Q: What does PBEsol give for RbCs2As [Fm-3m]?
A: The ρ is 4.437 g/cm^3, the average nearest-neighbor distance is 3.728 Å, the lattice constant a is 8.609 Å and the average nearest-neighbor distance at the 8-coordinate Cs site is 3.728 Å.

Q: What does r²SCAN give for Hf₃NbC₂N₂ [No. 123]?
A: The ρ is 12.02 g/cm^3, the average nearest-neighbor distance is 2.258 Å, the lattice constant a is 3.209 Å, the lattice parameter c is 9.133 Å and the average nearest-neighbor distance at the 6-coordinate Nb site is 2.277 Å.

Q: What does r²SCAN give for Rb₂Na₂HfTe₄ [No. 21]?
A: The ρ is 3.909 g/cm^3, the average nearest-neighbor distance is 3.062 Å, the lattice constant a is 7.149 Å, the cell parameter along the b axis is 15.07 Å, the lattice parameter c is 7.143 Å and the average nearest-neighbor distance at the 14-coordinate Rb site is 4.314 Å.

Task: estimate the HSE06 result for Sr₂LaTaO₆ [No. 148].
Answer: ρ 6.460 g/cm^3, average nearest-neighbor distance 2.136 Å, lattice constant a 6.051 Å, lattice parameter c 14.38 Å and average nearest-neighbor distance at the 6-coordinate Sr site 2.621 Å

Task: estimate the r²SCAN result for PdNiSb [No. 216].
Answer: ρ 9.294 g/cm^3, average nearest-neighbor distance 2.553 Å, lattice constant a 5.897 Å and average nearest-neighbor distance at the 4-coordinate Pd site 2.553 Å

Q: What does r²SCAN give for CaLaMg₄As₄ [No. 12]?
A: The ρ is 4.033 g/cm^3, the average nearest-neighbor distance is 2.732 Å, the lattice constant a is 16.22 Å, the cell parameter along the b axis is 4.365 Å, the lattice parameter c is 7.561 Å and the β (conventional cell) is 117.6 deg.

Task: estimate the PBEsol result for CaEuPdPtGe₆ [No. 38].
Answer: ρ 7.884 g/cm^3, average nearest-neighbor distance 2.608 Å, lattice constant a 6.242 Å, cell parameter along the b axis 6.268 Å, lattice parameter c 10.01 Å and average distance d_avg from Eu to the 17 nearest atoms 3.361 Å

Task: estimate the r²SCAN result for Y₂SiSe [No. 166].
Answer: ρ 4.747 g/cm^3, average nearest-neighbor distance 2.892 Å, lattice constant a 4.111 Å, lattice parameter c 20.43 Å and average nearest-neighbor distance at the 6-coordinate Y site 2.922 Å